First-principles data

Within r2SCAN on HSE06 geometries, the Crᵢ–Au_Si complex in Si (charge 0, spin 3/2, about C3v symmetry, nucleus: Si with 4 Si at 2.32 to 2.35 Å, 4.83 Å from the atom with the most spin, mean of 3 alike) (remark: may be spin-contaminated; sensitive to the k-mesh; the isotropic part lacks core polarization) is found to have an isotropic ²⁹Si hyperfine coupling a of -9.66 MHz and an axial ²⁹Si hyperfine coupling b (A∥ = a + 2b) of -0.20 MHz.